DFT results

## gas-phase reaction GaH2(SiH3) → GaH2 + SiH3
PBE0-D3(BJ) results
d(Ga-Si) to the leaving ligand in the reactant: 2.401 angstrom
total Wiberg-Mayer bond index to the leaving ligand: 0.99
relaxed force constant (1/compliance constant) of the scissile bond: 137 N/m
net Bader charge on the leaving group in the reactant: -0.11 e
electronic dissociation energy to unrelaxed fragments: 294 kJ mol⁻¹